DFT results

[PBEsol (partly with r²SCAN force constants) + T-matrix and Boltzmann transport] ZnInGaO4 (IGZO) [R3m, rhombohedral], substitutional Er on the Zn site (Er_Zn), ordered host, 1×10²⁰ defects per cm³ in charge state +1, excluding free-carrier scattering (remark: the same calculation in r2SCAN missed its lab check on dopants that give free carriers; the defect's scattering is probably a little low; the real, disordered material conducts heat much less well): average phonon-defect scattering rate at 0.5 THz due to force-constant changes only = 0.026 ns⁻¹, average phonon-defect scattering rate at 1 THz due to force-constant changes only = 0.35 ns⁻¹, average phonon-defect scattering rate at 1.5 THz due to force-constant changes only = 2.8 ns⁻¹, average phonon-defect scattering rate at 2 THz due to force-constant changes only = 6.3 ns⁻¹, average phonon-defect scattering rate at 3 THz due to force-constant changes only = 42 ns⁻¹, average phonon-defect scattering rate at 4 THz due to force-constant changes only = 16 ns⁻¹
[HSE06 (partly with r²SCAN force constants) + T-matrix and Boltzmann transport] 3C-carborundum [F-43m, cubic], substitutional Ge on the C site (Ge_C), 1 × 10^20 defects per cm^3, each with charge +2 and 2 unpaired electrons, no phonon scattering by free carriers (remark: the same calculation in r2SCAN missed its lab check on dopants that give free carriers; the defect's scattering is probably a little low; leaves out scattering by the defect's spin or reorientation; rough, as its electronic state depends on the k-points): average phonon-defect scattering rate at 2 THz due to force-constant changes only = 0.33 ns⁻¹, average phonon-defect scattering rate at 3 THz due to force-constant changes only = 1.9 ns⁻¹, average phonon-defect scattering rate at 4 THz due to force-constant changes only = 7.5 ns⁻¹, average phonon-defect scattering rate at 6 THz due to force-constant changes only = 83 ns⁻¹, average phonon-defect scattering rate at 8 THz due to force-constant changes only = 250 ns⁻¹, average phonon-defect scattering rate at 12 THz due to force-constant changes only = 110 ns⁻¹
[r²SCAN + T-matrix and Boltzmann transport] monoclinic hafnium(IV) oxide, H in an interstitial position (H_i), q = -1, n_def = 1 × 10²⁰ cm⁻³, no scattering by free carriers (remark: this method missed its lab check on dopants that give free carriers; the defect's scattering is probably a little low; the host's anharmonic force constants fit less well than usual): average phonon-defect scattering rate at 1.5 THz due to force-constant changes only = 2.4 ns⁻¹, average phonon-defect scattering rate at 2 THz due to force-constant changes only = 13 ns⁻¹, average phonon-defect scattering rate at 3 THz due to force-constant changes only = 37 ns⁻¹, average phonon-defect scattering rate at 4 THz due to force-constant changes only = 41 ns⁻¹, average phonon-defect scattering rate at 6 THz due to force-constant changes only = 59 ns⁻¹, average phonon-defect scattering rate at 8 THz due to force-constant changes only = 88 ns⁻¹
[PBEsol (partly with r²SCAN force constants) + T-matrix and Boltzmann transport] rutile germanium(IV) oxide, substitutional Ga on the Ge site (Ga_Ge), q = -1, n_def = 1 × 10²⁰ cm⁻³, no scattering by free carriers (remark: the same calculation in r2SCAN missed its lab check on dopants that give free carriers; the defect's scattering is probably a little low): average phonon-defect scattering rate at 1.5 THz due to force-constant changes only = 0.029 ns⁻¹, average phonon-defect scattering rate at 2 THz due to force-constant changes only = 0.097 ns⁻¹, average phonon-defect scattering rate at 3 THz due to force-constant changes only = 0.84 ns⁻¹, average phonon-defect scattering rate at 4 THz due to force-constant changes only = 8.3 ns⁻¹, average phonon-defect scattering rate at 6 THz due to force-constant changes only = 18 ns⁻¹, average phonon-defect scattering rate at 8 THz due to force-constant changes only = 28 ns⁻¹
[PBEsol (partly with r²SCAN force constants) + T-matrix and Boltzmann transport] InP (indium monophosphide), substitutional Sc on the In site (Sc_In), neutral defects at 1e20 cm⁻³ (remark: the same calculation in r2SCAN missed its lab check): average phonon-defect scattering rate at 0.5 THz due to force-constant changes only = 0.098 ns⁻¹, average phonon-defect scattering rate at 1 THz due to force-constant changes only = 2.7 ns⁻¹, average phonon-defect scattering rate at 1.5 THz due to force-constant changes only = 27 ns⁻¹, average phonon-defect scattering rate at 2 THz due to force-constant changes only = 30 ns⁻¹, average phonon-defect scattering rate at 3 THz due to force-constant changes only = 1.0 ns⁻¹
[HSE06 (partly with r²SCAN force constants) + T-matrix and Boltzmann transport] α-aluminum(III) oxide, substitutional Si on the O site (Si_O), q = +4, Si relaxed off-site to a vacancy–interstitial-like geometry, no electron–phonon scattering, defect density 1e20 cm⁻³ (remark: the same calculation in r2SCAN missed its lab check on dopants that give free carriers; the defect's scattering is probably a little low): average phonon-defect scattering rate at 2 THz due to force-constant changes only = 3.8 ns⁻¹, average phonon-defect scattering rate at 3 THz due to force-constant changes only = 22 ns⁻¹, average phonon-defect scattering rate at 4 THz due to force-constant changes only = 170 ns⁻¹, average phonon-defect scattering rate at 6 THz due to force-constant changes only = 350 ns⁻¹, average phonon-defect scattering rate at 8 THz due to force-constant changes only = 300 ns⁻¹, average phonon-defect scattering rate at 12 THz due to force-constant changes only = 290 ns⁻¹
[HSE06 (partly with r²SCAN force constants) + T-matrix and Boltzmann transport] β-trisilicon tetranitride [P63/m, hexagonal], substitutional C on the N site (C_N), 1 × 10²⁰ cm⁻³ uncharged defects at 2c N sites (on the C3 axis), each with 1 unpaired electron (remark: the same calculation in r2SCAN missed its lab check; leaves out scattering by the defect's spin or reorientation; this method makes the pure crystal's conductivity far too high): average phonon-defect scattering rate at 2 THz due to force-constant changes only = 0.10 ns⁻¹, average phonon-defect scattering rate at 3 THz due to force-constant changes only = 1.1 ns⁻¹, average phonon-defect scattering rate at 4 THz due to force-constant changes only = 1.8 ns⁻¹, average phonon-defect scattering rate at 6 THz due to force-constant changes only = 24 ns⁻¹, average phonon-defect scattering rate at 8 THz due to force-constant changes only = 32 ns⁻¹, average phonon-defect scattering rate at 12 THz due to force-constant changes only = 19 ns⁻¹
[r²SCAN + T-matrix and Boltzmann transport] diamond (carbon), Ni on a lattice site (Ni_C), 1 × 10^20 defects per cm^3, each with charge -1 and 3 unpaired electrons, no phonon scattering by free carriers (remark: this method missed its lab check on dopants that give free carriers; leaves out scattering by the defect's spin or reorientation): average phonon-defect scattering rate at 4 THz due to force-constant changes only = 0.15 ns⁻¹, average phonon-defect scattering rate at 6 THz due to force-constant changes only = 0.79 ns⁻¹, average phonon-defect scattering rate at 8 THz due to force-constant changes only = 2.8 ns⁻¹, average phonon-defect scattering rate at 12 THz due to force-constant changes only = 31 ns⁻¹, average phonon-defect scattering rate at 16 THz due to force-constant changes only = 180 ns⁻¹, average phonon-defect scattering rate at 24 THz due to force-constant changes only = 92 ns⁻¹
[HSE06 (partly with r²SCAN force constants) + T-matrix and Boltzmann transport] cubic boron monophosphide, substitutional Ge on the P site (Ge_P), q = -1, n_def = 1 × 10²⁰ cm⁻³, no scattering by free carriers (remark: the same calculation in r2SCAN missed its lab check on dopants that give free carriers): average phonon-defect scattering rate at 1.5 THz due to force-constant changes only = 0.0022 ns⁻¹, average phonon-defect scattering rate at 2 THz due to force-constant changes only = 0.0066 ns⁻¹, average phonon-defect scattering rate at 3 THz due to force-constant changes only = 0.033 ns⁻¹, average phonon-defect scattering rate at 4 THz due to force-constant changes only = 0.12 ns⁻¹, average phonon-defect scattering rate at 6 THz due to force-constant changes only = 1.8 ns⁻¹, average phonon-defect scattering rate at 8 THz due to force-constant changes only = 15 ns⁻¹
[PBEsol (partly with r²SCAN force constants) + T-matrix and Boltzmann transport] InAs (indium monoarsenide), substitutional Sb on the In site (Sb_In), q = +2, n_def = 1 × 10²⁰ cm⁻³, no scattering by free carriers (remark: the same calculation in r2SCAN missed its lab check on dopants that give free carriers; the defect's scattering is probably a little low; the host's gap nearly or wholly closes in this functional): average phonon-defect scattering rate at 0.5 THz due to force-constant changes only = 0.014 ns⁻¹, average phonon-defect scattering rate at 1 THz due to force-constant changes only = 1.2 ns⁻¹, average phonon-defect scattering rate at 1.5 THz due to force-constant changes only = 50 ns⁻¹, average phonon-defect scattering rate at 2 THz due to force-constant changes only = 40 ns⁻¹
[PBEsol (partly with r²SCAN force constants) + T-matrix and Boltzmann transport] AlN (aluminium nitride), substitutional Zr on the Al site (Zr_Al), q = +1, n_def = 1 × 10²⁰ cm⁻³, no scattering by free carriers (remark: the same calculation in r2SCAN missed its lab check on dopants that give free carriers; the defect's scattering is probably a little low): average phonon-defect scattering rate at 2 THz due to force-constant changes only = 0.58 ns⁻¹, average phonon-defect scattering rate at 3 THz due to force-constant changes only = 3.4 ns⁻¹, average phonon-defect scattering rate at 4 THz due to force-constant changes only = 14 ns⁻¹, average phonon-defect scattering rate at 6 THz due to force-constant changes only = 91 ns⁻¹, average phonon-defect scattering rate at 8 THz due to force-constant changes only = 51 ns⁻¹, average phonon-defect scattering rate at 12 THz due to force-constant changes only = 24 ns⁻¹
[PBEsol (partly with r²SCAN force constants) + T-matrix and Boltzmann transport] zinc-blende GaP [F-43m], B on P's site, charge -2, no free-carrier scattering, 1e20 defects/cm³ (remark: the same calculation in r2SCAN missed its lab check on dopants that give free carriers; the defect's scattering is probably a little low): average phonon-defect scattering rate at 0.5 THz due to force-constant changes only = 0.0010 ns⁻¹, average phonon-defect scattering rate at 1 THz due to force-constant changes only = 0.029 ns⁻¹, average phonon-defect scattering rate at 1.5 THz due to force-constant changes only = 0.20 ns⁻¹, average phonon-defect scattering rate at 2 THz due to force-constant changes only = 2.6 ns⁻¹, average phonon-defect scattering rate at 3 THz due to force-constant changes only = 38 ns⁻¹